aqueous [Ga(HS)(H2O)5]²⁺, octahedral, singlet; ligand, in any protonation state: sulfide; ωB97M-V/SMD//B3LYP-D4 with no outer waters; Ga partial atomic charge (IAO) 1.17 e; IAO charge on the HS ligand -0.33 e; average intrinsic atomic orbital (IAO) charge per coordinated water molecule 0.23 e; IAO partial charge of the most positively charged hydrogen atom 0.450 e
aqueous [Ga(C3H5O3)(H2O)4]²⁺ ion, octahedral, singlet, ligand bound by 1 alcohol OH and 1 carboxyl O, protonated at coordinated alcohol O; ligand, in any protonation state: L-lactate; ωB97M-V/SMD//B3LYP-D4 with no outer waters; Ga partial atomic charge (IAO) 1.40 e; intrinsic atomic orbital charge on the L-lactate ligand -0.4 e; average intrinsic atomic orbital (IAO) charge per coordinated water molecule 0.25 e; IAO partial charge of the most positively charged hydrogen atom 0.460 e
aqueous [Ga(NH2OH)2(H2O)4]³⁺, octahedral, singlet, ligand bound by 2 O on N, protonated at amine N ×2; ligand, in any protonation state: hydroxylamine; ωB97M-V/SMD//B3LYP-D4 with no outer waters; Ga partial atomic charge (IAO) 1.35 e; IAO fragment charge averaged over the NH2OH ligands 0.34 e; average intrinsic atomic orbital (IAO) charge per coordinated water molecule 0.24 e; IAO partial charge of the most positively charged hydrogen atom 0.456 e
[Ga(NH3)(H2O)5]3+ (solvent: water), singlet octahedral complex; ωB97M-V/SMD//B3LYP-D4 with no outer waters; Ga partial atomic charge (IAO) 1.42 e; intrinsic atomic orbital charge on the ammonia ligand 0.33 e; average intrinsic atomic orbital (IAO) charge per coordinated water molecule 0.25 e; IAO partial charge of the most positively charged hydrogen atom 0.457 e
aqueous [Ga(NH3)6]³⁺, octahedral, singlet; ωB97M-V/SMD//B3LYP-D4 with no outer waters; Ga partial atomic charge (IAO) 1.25 e; average IAO charge per NH3 ligand 0.29 e; IAO partial charge of the most positively charged hydrogen atom 0.352 e
[Ga(C2H4N4)(H2O)5]3+ (solvent: water), octahedral, singlet, ligand bound by 1 ring N, protonated at ring N; ligand, in any protonation state: 3-amino-1,2,4-triazole; ωB97M-V/SMD//B3LYP-D4 with no outer waters; Ga partial atomic charge (IAO) 1.38 e; intrinsic atomic orbital charge on the 3-amino-1,2,4-triazole ligand 0.36 e; average intrinsic atomic orbital (IAO) charge per coordinated water molecule 0.25 e; IAO partial charge of the most positively charged hydrogen atom 0.458 e
aqueous [Ga(C2H3O3)(H2O)4]²⁺ ion, octahedral, singlet, ligand bound by 1 alcohol OH and 1 carboxyl O, protonated at coordinated alcohol O; ligand, in any protonation state: glycolate; ωB97M-V/SMD//B3LYP-D4 with no outer waters; Ga partial atomic charge (IAO) 1.40 e; intrinsic atomic orbital charge on the glycolate ligand -0.40 e; average intrinsic atomic orbital (IAO) charge per coordinated water molecule 0.25 e; IAO partial charge of the most positively charged hydrogen atom 0.460 e
aqueous [Ga(C2O4)2(H2O)2]⁻, octahedral, singlet, ligand bound by 4 carboxyl O; ligand, in any protonation state: oxalate; ωB97M-V/SMD//B3LYP-D4 with no outer waters; Ga partial atomic charge (IAO) 1.34 e; mean intrinsic atomic orbital charge per oxalate ligand -1.39 e; average intrinsic atomic orbital (IAO) charge per coordinated water molecule 0.22 e; IAO partial charge of the most positively charged hydrogen atom 0.448 e